{"compound": "orthorhombic CsFe4As4", "space_group": "Cmmm", "method": "r²SCAN", "density [g/cm³]": 4.60, "energy above competing phases [meV/atom]": 34, "cohesive energy [eV/atom]": 3.65, "states at Fermi level [per eV per atom]": 0.22}
{"compound": "cubic thallous tungstate", "space_group": "Fd-3m", "method": "r²SCAN", "formation energy [eV per atom]": -1.7, "experiment": "Tl2WO4 (phase not stated): formation enthalpy -1159 kJ/mol (298 K)"}